Compound & Symmetry & Functional & Interband ε2 (3 eV) & Interband ε2 (5 eV) \\
\hline
Pd6Cu5Bi & Cmmm & r²SCAN & 9.6 & 5.9 \\